Crystal & Symmetry & Case & Method & Volume [Å³ per atom] \\
\hline
Cu2OSe & Cc, #9 & - & PBEsol & 15 \\
InAlB2P4 & Pmm2, #25 & at 7.5 gigapascals & PBEsol & 16 \\
ZrNbMo2N4 & Pmm2, #25 & - & r2SCAN & 11 \\
Sr3PtO4 & I4/mmm, #139 & - & PBEsol & 15 \\
Al3BAs4 & Amm2, #38 & - & GFN1-xTB (tight binding) & 19 \\
TiSiC2 & R3m, #160 & uniaxial [0001] strain of +1% & PBEsol & 12 \\
GeSi2 & I-4m2, #119 & - & PBEsol & 21 \\
ZnAlAsSe & R3m, #160 & under biaxial strain of -0.5% in the (0001) plane & r2SCAN & 23 \\